DFT results

crystal & case & functional & normal translational energy E$_{n}$ of S at time 8.2 fs [eV] & normal translational energy E$_{n}$ of S at time 17.5 fs [eV] & normal translational energy E$_{n}$ of S at time 26.94 fs [eV] & normal translational energy E$_{n}$ of S at time 41.97 fs [eV] & normal translational energy E$_{n}$ of S at time 62.26 fs [eV] & normal translational energy E$_{n}$ of S at time 87.19 fs [eV] \\
\hline
surface obtained by adding 1.3 S atoms per nm² to bare Mo(100) & recoil ejection of S from the surface, one trajectory with 7.391 eV imparted along the outward normal to the topmost atom, S, held to the surface by 5 S-Mo bonds, 0.79 nm² surface cell at 0 K & r2SCAN molecular dynamics & 6.42 & 4.47 & 2.87 & 1.46 & 0.88 & 0.57 \\